{"formula": "Pd₃Au₃Ag₃InSn₅", "sg": "R3, rhombohedral", "xc": "r2SCAN", "remark": "doubtful: the cell and its end members may not have kept one structure", "energy of mixing from PdAuAgSn2 and PdAuAgIn2 in the P3m1 structure [meV/atom]": -7.342}
{"formula": "Pd₃Au₃Ag₃In₅Sn", "sg": "R3, rhombohedral", "xc": "r2SCAN", "remark": "doubtful: the cell and its end members may not have kept one structure", "energy of mixing from PdAuAgSn2 and PdAuAgIn2 in the P3m1 structure [meV/atom]": -9.846}